Within MACE-MPA-0 (machine-learned potential), Sr$_{7}$CaZr$_{8}$O$_{24}$ [No. 221] is found to have a mean atomic volume of 14.7 Å3/atom. lithium metaarsenite [No. 156] was studied in DFT (LDA), where its mean atomic volume equals 12.7 Å3/atom. Within PET-MAD-S 1.6 (machine-learned potential), HfZrSi$_{2}$O$_{8}$ [No. 119] (+1.2% uniaxial strain along [100]) is found to have a mean atomic volume of 11.0 Å3/atom. Within DFT-PBE, La$_{2}$Mn$_{2}$N$_{3}$Cl$_{3}$ [No. 187] is found to have a mean atomic volume of 20.1 Å3/atom.